Calculated properties

formula & symmetry & functional & K_0 [GPa] \\
\hline
Pt5SnP & No. 123 & r2SCAN meta-GGA & 220 \\